Simulation summary

Ge(100)-(2×1) with the dangling bond of each dimer atom saturated by H, band of the rock of CH3 bonded to Si (mixed with the antisymmetric Si-C stretch of CH3 bonded to Si; the 2nd highest in wavenumber of 3 such; 2 modes per cell) at the reacting site after the step Ge-H* + SiMe3(NMe2) → Ge-SiMe3* + HNMe2, 1.3 nm² cell | r²SCAN+rVV10 (remark: not checked against measurements; the product may have lower forms) | IIR per cell (E ⊥ surface): 1.3 km/mol
hydroxylated α-cristobalite SiO2(101) (single silanols, 4.9 OH/nm²), band of the Si-O stretch of OH bonded to Al and Si (mixed with the Al-O stretch of OH bonded to Al; one mode per cell) at the reacting site after the step Al-O-H* + Hf(NMe2)4 → Al-O-Hf(NMe2)3* + HNMe2 (earlier: AlMe3 monomer binds at O-H and loses Me as CH4, then H2O replaces the grafted group's Me with OH, releasing CH4 (twice)), 1.6 nm² cell | r²SCAN+rVV10 (remark: not checked against measurements; the product may have lower forms; less sure, as it couples to atoms that were held) | IIR per cell (E ⊥ surface): 18 km/mol
β-Si3N4(10-10) with 4.5 NH2/nm² and 4.5 NH/nm², band of the symmetric N-H stretch of hydrogen-bonded NH2 bonded to Si (one mode per cell) at the reacting site after the step N-H* + HfCl4 → N-HfCl3* + HCl, 1.3 nm² cell | r²SCAN+rVV10 (remark: not checked against measurements; the product may have lower forms) | IIR per cell (E ⊥ surface): 1.9 km/mol
uncovered (0001) face of ruthenium, band of the skeletal bend at CH bonded to two C, Pt and Ru (mixed with the bend of CH bonded to two C, Pt and Ru; the higher in wavenumber of 2 such; one mode per cell) at the reacting site after the step Pt(MeCp)Me3 → C9H15Pt* + H* (Pt(MeCp)Me3 dissociates at a C-H bond of the ring's methyl), 1.0 nm² cell | rev-vdW-DF2 (remark: not checked against measurements; the product may have lower forms) | IIR per cell (E ⊥ surface): 0.5 km/mol
OH/H-terminated Si(100)-(2×1) (one of each per dimer, all OH on the same side of the dimer row), band of the bend of SiH bonded to three Si (2 modes per cell) at the reacting site before the step O-H* + O-HfCl3* → (O)2HfCl2* + HCl (earlier: HfCl4 binds at O-H and loses Cl as HCl), 1.2 nm² cell | rev-vdW-DF2 (remark: not checked against measurements) | IIR per cell (E ⊥ surface): 1.2 km/mol
hydroxylated hexagonal La2O3(0001) with 10.0 × 10¹⁴ OH per cm², band of the O-H stretch of weakly hydrogen-bonded OH bonded to Hf and two La (one mode per cell) at the reacting site after the step O-H* + HfCl4 → O-HfCl3* + HCl, 1.2 nm² cell | rev-vdW-DF2 (remark: not checked against measurements; one of several forms of this termination; the product may have lower forms) | IIR per cell (E ⊥ surface): 6.7 km/mol
OH-covered monoclinic HfO2(-111) (2.3 terminal OH nm⁻², 2.3 bridging OH nm⁻²), band of the Si-O stretch of O bonded to Hf and Si (one mode per cell) at the reacting site after the step O-H* + SiMe3Cl → O-SiMe3* + HCl, 1.3 nm² cell | PBEsol (remark: not checked against measurements; the product may have lower forms; rough, from few k-points) | in-plane infrared intensity Ix + Iy per cell: 18 km/mol
Mo(110) bearing 0.5 ML O at threefold hollow sites in a (2×1) arrangement, band of the antisymmetric C-H stretch of CH3 bonded to Si (6 modes per cell) at the reacting site after the step SiMe3(NMe2) → SiMe3* + NMe2*, 1.1 nm² cell | PBEsol (remark: not checked against measurements; the product may have lower forms) | IIR per cell (E ⊥ surface): 7.1 km/mol
hydroxylated (001) face of monoclinic-phase ZrO2 with bridge-bonded OH at an areal density of 7.5 nm⁻², band of the O-H stretch of hydrogen-bonded OH bonded to two Zr (the lower in wavenumber of 2 such; one mode per cell) at the reacting site after the step O-H* + MoO2Cl2 → O-MoO2Cl* + HCl, 1.1 nm² cell | rev-vdW-DF2 (remark: not checked against measurements; the product may have lower forms) | IIR per cell (E ⊥ surface): 1.7 km/mol
hydroxylated α-Al2O3(0001), with 15.3 bridging OH per nm², band of the symmetric C-H stretch of CH3 bonded to Al (2 modes per cell) at the reacting site after the step O-SiMe3* + AlMe3 → O-AlMe2* + SiMe4 (earlier: SiMe3(NMe2) binds at O-H and loses NMe2 as HNMe2), 1.4 nm² cell | rev-vdW-DF2 (remark: not checked against measurements; the product may have lower forms) | IIR per cell (E ⊥ surface): 1.9 km/mol
bare β-Ga2O3(010), band of the Hf-Cl stretch of Cl bonded to Hf (one mode per cell) at the reacting site after the step HfCl4 → HfCl3* + Cl*, 1.4 nm² cell | PBEsol (remark: not checked against measurements; other bonds also changed, which the equation doesn't show; the product may have lower forms) | IIR per cell (E ⊥ surface): 14 km/mol
NH2/H-terminated GaN(10-10) (one NH2 on each surface Ga, one H on each surface N), band of the free N-H stretch of hydrogen-bonded NH2 bonded to Ga (one mode per cell) at the reacting site after the step N-H* + HfCl4 → N-HfCl3* + HCl, 1.0 nm² cell | PBEsol (remark: not checked against measurements; the product may have lower forms; rough, from few k-points) | in-plane infrared intensity Ix + Iy per cell: 15 km/mol
uncovered (111) face of rhodium, band of the C-O stretch of O bonded to C and Rh (one mode per cell) at the reacting site after the step CoCp(CO)2 → Co(C5H5)(CO)* + CO*, 1.0 nm² cell | rev-vdW-DF2 (remark: not checked against measurements; the product may have lower forms) | IIR per cell (E ⊥ surface): 14 km/mol
amorphous InGaZnO4 slab bearing 6.9 OH per square nanometer of surface, band of the symmetric N-C stretch of CH2 bonded to C and N (mixed with the N-Si stretch of SiH2 bonded to N and O; rock of CH3 bonded to C; the lower in wavenumber of 2 such; one mode per cell) at the reacting site before the step O-H* + O-SiH2(NEt2)* → (O)2SiH2* + HNEt2 (earlier: SiH2(NEt2)2 binds at O-H and loses NEt2 as HNEt2), 1.2 nm² cell | rev-vdW-DF2 (remark: not checked against measurements; one small patch, and a learned potential made the glass) | IIR per cell (E ⊥ surface): 0.3 km/mol
O/Ir(111) at θ = 1/4 ML, fcc hollow sites, (2×2), band of the Ru-C stretch of CH bonded to two C and Ru (one mode per cell) at the reacting site after the step RuCp2 → C10H9Ru* + H* (RuCp2 dissociates at a C-H bond of a ring), 1.0 nm² cell | rev-vdW-DF2 (remark: not checked against measurements; the product may have lower forms) | IIR per cell (E ⊥ surface): 12 km/mol